Calculated properties

Ca2 Co1 O6 Sc1 (P2_1/c) by r2SCAN+U -> size of the Co NMR quadrupolar coupling C_Q 164 MHz, highest NQR transition frequency for Co 34.4 MHz, Sc-site V_zz -0.90 ×10²¹ V/m², η_Q(Sc) 0.56, size of the Sc NMR quadrupolar coupling C_Q 4.81 MHz, highest NQR transition frequency for Sc 0.998 MHz
Be1 Ge2 N4 Zn1 (I-4) by DFT-r2SCAN -> size of the Be NMR quadrupolar coupling C_Q 0.141 MHz, highest NQR transition frequency for Be 0.071 MHz, N-site V_zz 3.59 ×10²¹ V/m², η_Q(N) 0.99, size of the N NMR quadrupolar coupling C_Q 1.77 MHz, highest NQR transition frequency for N 1.77 MHz
ordered Sr0.5Ca0.5PdGa (P-3m1) by DFT-r2SCAN -> size of the Ca NMR quadrupolar coupling C_Q 0.876 MHz, highest NQR transition frequency for Ca 0.188 MHz, Pd-site V_zz 6.19 ×10²¹ V/m², η_Q(Pd) 0.00, size of the Pd NMR quadrupolar coupling C_Q 98.8 MHz, highest NQR transition frequency for Pd 29.6 MHz
Mg8PdGa2 (C2/m) by DFT-r2SCAN -> size of the Ga NMR quadrupolar coupling C_Q 12.5 MHz, highest NQR transition frequency for Ga 6.74 MHz
Cu9 Mg2 Sc1 (R-3m) by DFT-r2SCAN -> size of the Mg NMR quadrupolar coupling C_Q 0.218 MHz, highest NQR transition frequency for Mg 0.065 MHz
As2 Ge1 Rh3 Sc3 (P-62m) by DFT-r2SCAN -> size of the As NMR quadrupolar coupling C_Q 71.0 MHz, highest NQR transition frequency for As 35.5 MHz
Rh1 Ta1 Ti1 (Cmcm) by DFT-r2SCAN -> size of the Ta NMR quadrupolar coupling C_Q 678 MHz, highest NQR transition frequency for Ta 141 MHz, Rh-site V_zz 4.03 ×10²¹ V/m², η_Q(Rh) 0.65
BiMnRuO6 (P42nm) by r2SCAN+U -> size of the Mn NMR quadrupolar coupling C_Q 53.2 MHz, highest NQR transition frequency for Mn 15.2 MHz, Ru-site V_zz 10.9 ×10²¹ V/m², η_Q(Ru) 0.41, size of the Ru NMR quadrupolar coupling C_Q 121 MHz, highest NQR transition frequency for Ru 35.2 MHz
C2 Ni1 Sc1 (P4/nmm) by DFT-r2SCAN -> size of the Ni NMR quadrupolar coupling C_Q 3.61 MHz, highest NQR transition frequency for Ni 1.80 MHz
Fe1 Ga1 Rh4 Zn2 (P4/mmm) by DFT-r2SCAN -> size of the Ga NMR quadrupolar coupling C_Q 0.383 MHz, highest NQR transition frequency for Ga 0.191 MHz
Cs3 F9 Sr1 V2 (P-3m1) by r2SCAN+U -> size of the V NMR quadrupolar coupling C_Q 0.040 MHz, highest NQR transition frequency for V 0.009 MHz
Cu1 F5 Sc1 (C2/c) by r2SCAN+U -> size of the Sc NMR quadrupolar coupling C_Q 11.6 MHz, highest NQR transition frequency for Sc 2.48 MHz
Cu4 La1 O8 Sr2 (Cmmm) by DFT-r2SCAN -> size of the La NMR quadrupolar coupling C_Q 77.5 MHz, highest NQR transition frequency for La 16.6 MHz
Cu3 La2 Ni1 Si4 (P-4m2) by DFT-r2SCAN -> size of the Ni NMR quadrupolar coupling C_Q 3.13 MHz, highest NQR transition frequency for Ni 1.56 MHz
ordered Cs1.5Na0.5BeF4 (P-3m1) by DFT-r2SCAN -> size of the Be NMR quadrupolar coupling C_Q 0.188 MHz, highest NQR transition frequency for Be 0.094 MHz
B2 Hf2 Ir1 (P4/mbm) by DFT-r2SCAN -> size of the B NMR quadrupolar coupling C_Q 0.394 MHz, highest NQR transition frequency for B 0.215 MHz
Cl1 Cu1 O2 Sr2 (R-3m) by DFT-r2SCAN -> size of the Cu NMR quadrupolar coupling C_Q 53.4 MHz, highest NQR transition frequency for Cu 26.7 MHz, O-site V_zz 5.67 ×10²¹ V/m², η_Q(O) 0.00, size of the O NMR quadrupolar coupling C_Q 3.51 MHz, highest NQR transition frequency for O 1.05 MHz
C17H16OS (P-1) by r2SCAN+rVV10 -> size of the S NMR quadrupolar coupling C_Q 44.7 MHz, highest NQR transition frequency for S 23.5 MHz
Cr1 Mg1 O7 P2 (P-1) by r2SCAN+U -> size of the Cr NMR quadrupolar coupling C_Q 4.39 MHz, highest NQR transition frequency for Cr 2.23 MHz
Al1 Pd3 Ti1 (Cmcm) by DFT-r2SCAN -> size of the Al NMR quadrupolar coupling C_Q 2.59 MHz, highest NQR transition frequency for Al 0.769 MHz
Al1 Cl4 Hg2 Sb1 (Pbcn) by r2SCAN+rVV10 -> size of the Sb NMR quadrupolar coupling C_Q 43.3 MHz, highest NQR transition frequency for Sb 12.1 MHz
Al2 Fe5 Ga1 (I4/mmm) by DFT-r2SCAN -> size of the Al NMR quadrupolar coupling C_Q 2.97 MHz, highest NQR transition frequency for Al 0.884 MHz
La2CuGa (P4/mmm) by DFT-r2SCAN -> size of the Cu NMR quadrupolar coupling C_Q 1.26 MHz, highest NQR transition frequency for Cu 0.629 MHz, Ga-site V_zz -4.75 ×10²¹ V/m², η_Q(Ga) 0.00, size of the Ga NMR quadrupolar coupling C_Q 19.7 MHz, highest NQR transition frequency for Ga 9.83 MHz
Ce3 Ge1 Na3 S8 (R-3m) by r2SCAN+rVV10 -> size of the Ge NMR quadrupolar coupling C_Q 7.15 MHz, highest NQR transition frequency for Ge 1.19 MHz